[r2SCAN] rutile TiO₂, Na_Ti: sodium Bader net charge at a total defect charge of +1 = 0.87 e, sodium Bader net charge at a total defect charge of -3 = 0.86 e
[r2SCAN] ordered Hf₀.₅Zr₀.₅O₂ [P2₁], Naᵢ, ordered alloy: sodium Bader net charge at a total defect charge of +1 = 0.81 e
[r2SCAN] cuprite (Cu₂O), Na_Cu: sodium Bader net charge at a total defect charge of 0 = 0.85 e
[r2SCAN] ordered Ge₀.₂₅Si₀.₇₅ [P4̄m2], Na_Ge, ordered alloy (remark: may be far off, from a poor partition): sodium Bader net charge at a total defect charge of +1 = 0.79 e, sodium Bader net charge at a total defect charge of 0 = 0.80 e
[r2SCAN] cubic Y₂O₃, Naᵢ (remark: this charge state isn't settled): sodium Bader net charge at a total defect charge of +1 = 0.82 e, sodium Bader net charge at a total defect charge of -1 = 0.83 e
[r2SCAN] wurtzite AlN, Naᵢ: sodium Bader net charge at a total defect charge of +1 = 0.76 e
[r2SCAN+rVV10] AlSb [F4̄3m], Na_Al (remark: this charge state isn't settled): sodium Bader net charge at a total defect charge of 0 = 0.81 e
[r2SCAN] B-Ta₂O₅, Na_Ta (remark: this charge state isn't settled): sodium Bader net charge at a total defect charge of +4 = 0.91 e, sodium Bader net charge at a total defect charge of 0 = 0.88 e, sodium Bader net charge at a total defect charge of -1 = 0.87 e, sodium Bader net charge at a total defect charge of -4 = 0.87 e